With PBE, we obtain for the −2.4%-strained heterostructure on GaN with the barrier sequence (AlN)_12(GaN)_2, a top contact of NbC and In incorporated in channel plane 3 (remark: planes in order from the GaN) a carrier density per unit area of 20.7 10¹²/cm², an averaged barrier height φ_avg of 2.17 eV, a minimum nitride-plane buckling of 0.61 Å, a two-dimensional electron gas (2DEG) depth of 5.98 Å and a subband splitting ΔE of 1.17 eV.
Calculations on TiN-gated GaN with a 9-monolayer nitride barrier (layer sequence 7×Al, 2×Ga) and In in channel monolayer 2 at strain ε = −1% with LDA (remark: planes in order from the GaN) yield a carrier density per unit area of 10.8 10¹²/cm², an averaged barrier height φ_avg of 2.01 eV, a minimum nitride-plane buckling of 0.57 Å, a two-dimensional electron gas (2DEG) depth of 3.51 Å and a subband splitting ΔE of 0.921 eV.
With PBE, we obtain for MoN on nitride planes Al·Al·Al·Al·Al·Ga on GaN at −2% strain, In in channel plane 2 (remark: planes in order from the GaN) a carrier density per unit area of 16.9 10¹²/cm², a minimum nitride-plane buckling of 0.61 Å, a two-dimensional electron gas (2DEG) depth of 3.84 Å and a subband splitting ΔE of 0.997 eV.
With PBE, we obtain for the NbN/AlN/GaN stack at +0% strain with a 10-ML-thick barrier and In in monolayer 2 of the channel (remark: planes in order from the GaN) a carrier density per unit area of 29.1 10¹²/cm², an averaged barrier height φ_avg of 1.60 eV, a minimum nitride-plane buckling of 0.57 Å, a two-dimensional electron gas (2DEG) depth of 3.76 Å and a subband splitting ΔE of 0.845 eV.
With PBE, we obtain for TiC/13 ML AlN/GaN at −1% strain with In in channel monolayer 2 (remark: planes in order from the GaN) a carrier density per unit area of 16.5 10¹²/cm², a minimum nitride-plane buckling of 0.59 Å, a two-dimensional electron gas (2DEG) depth of 3.82 Å and a subband splitting ΔE of 0.903 eV.
Calculations on Hf on nitride planes Al·Al·Al·Al·Al·Al on GaN at −0.6% strain, In in channel plane 4 with LDA (remark: planes in order from the GaN) yield a carrier density per unit area of 28.8 10¹²/cm², a minimum nitride-plane buckling of 0.55 Å and a two-dimensional electron gas (2DEG) depth of 7.52 Å.
With PBE, we obtain for TaC/(AlN)_12/GaN (ε = −2%, In at channel plane no. 2) (remark: planes in order from the GaN) a carrier density per unit area of 21.2 10¹²/cm², an averaged barrier height φ_avg of 2.12 eV, a minimum nitride-plane buckling of 0.60 Å, a two-dimensional electron gas (2DEG) depth of 3.79 Å and a subband splitting ΔE of 1.01 eV.
With LDA, we obtain for the +0%-strained GaN channel containing indium in plane 5, under an 11 ML aluminum nitride barrier capped with HfN (remark: planes in order from the GaN) a carrier density per unit area of 47.3 10¹²/cm², an averaged barrier height φ_avg of 1.16 eV, a minimum nitride-plane buckling of 0.53 Å, a two-dimensional electron gas (2DEG) depth of 8.85 Å and a subband splitting ΔE of 0.748 eV.
Calculations on Zr on nitride planes Al·Al·Al·Al·Al·Al·Al·Al·Al·Ga on GaN at +0.5% strain, In in channel plane 4 with LDA (remark: planes in order from the GaN) yield a carrier density per unit area of 40.2 10¹²/cm², an averaged barrier height φ_avg of 1.46 eV, a minimum nitride-plane buckling of 0.53 Å, a two-dimensional electron gas (2DEG) depth of 7.18 Å and a subband splitting ΔE of 0.965 eV.
With PBE, we obtain for Ti on nitride planes Al·Al·Al·Ga·Al·Al·Al on GaN at −2.4% strain, In in channel plane 2 (remark: planes in order from the GaN) a carrier density per unit area of 14.2 10¹²/cm², an averaged barrier height φ_avg of 1.56 eV and a two-dimensional electron gas (2DEG) depth of 3.83 Å.
With LDA, we obtain for Sc/AlN (14 ML)/GaN at −1.4% strain with In in channel plane 4 (remark: planes in order from the GaN) a carrier density per unit area of 45.9 10¹²/cm², an averaged barrier height φ_avg of 1.40 eV, a minimum nitride-plane buckling of 0.56 Å, a two-dimensional electron gas (2DEG) depth of 7.40 Å and a subband splitting ΔE of 1.04 eV.